Calculated properties

crystal  space group  system  functional  magnetic moment [μB/atom]  experiment
MnAl  Pm-3m  +1.6% biaxial strain in the (110) plane  M06-SX  1.84  -
MnCoAl  P4/nmm  -  vdW-DF  0.50  -
CoCu5  P4/mmm  +0.75% uniaxial strain along [001]  DFT (r2SCAN)  0.31  -
Mg2VTaN4  P2/m  on the lattice of Mg2TiTaN4  MS-PBEl  0.23  -
AlB2-type MnB2  P6/mmm  -  optPBE-vdW  0.00  saturation moment per atom = 0.19 μB (per Mn atom, corrected for Mn3B4 impurity)
LaCrO4  I41/a  -  DFT-PBEsol  0.17  -
MnMoF₆  R-3  -  PBEsol+SOC  0.87  -
Na₂MnSnS₄  I-4  -  SCAN+rVV10  0.00  -
SrRhF6  R-3  -  r²SCAN+rVV10  0.12  -
Mn₂Ge  P6₃/mmc  -1% (0001) biaxial strain  OFR2  1.44  -
LuScTi₄Co₆  I4/mmm  -  rVV10  0.34  -
MnS  I-4m2  -  AM05  0.00  -
TiAu₃In₂  P4/mmm  -  PBEsol+SOC  0.14  -
MnPt2Ni2  C2/m  -  r²SCAN+rVV10  1.13  -
Rb₂LiMoF₆  Fm-3m  -  r²SCAN+D3(BJ)  0.30  -
CaMnF₆  R-3  -4.5% [0001] uniaxial strain  TM  0.38  -